Computed values

bismuth-IV, -1% uniaxial strain along [010] by DFT-HSE06 → calculated band gap 0.00 eV [measured: Bi (phase not stated): band gap 0.8 eV (monolayer, planar honeycomb bonded to SiC(0001), topologically nontrivial gap)]
L12 Fe3Pt [Pm-3m, No. 221], +3% uniaxial strain along [110] by optB88-vdW → mean Fermi velocity 3.043 10⁵ m/s, spin polarisation near the Fermi level -58.04 %, largest spin moment on one atom 2.730 μB [measured: unstrained Fe3Pt (ordered fcc, Pm-3m): ordered moment 2.7 μB (for Fe)]
orthorhombic TiWRu3Co2Ni [I212121, No. 24], at 2 GPa by DFT-PBEsol → density of states within about 0.4 eV of the Fermi level 0.977 states/eV per atom
V2MoSn [Ama2] by DFT-PBEsol → formation energy -0.14 eV/atom
TaPt2S3Se3 [Cm] by r2SCAN+rVV10 → lattice constant a 13.03 Å, lattice constant b 3.557 Å, lattice constant c 8.418 Å, density 8.007 g/cm³, mean distance to the nearest neighbour 2.428 Å, β of the conventional cell 105.9 °
tetragonal AgCuCdSiTe4 [I-4, No. 82], -0.8% biaxial strain in the (001) plane by DFT-HSE06 → calculated band gap 1.19 eV
Fe14AlPb [Cmmm] by GAM → magnetic moment 2.26 μB/atom
orthorhombic Ag2FeGeSe4 [Pmn21, No. 31] by DFT-PBEsol (remark: not the ground state) → largest spin moment on one atom 3.106 μB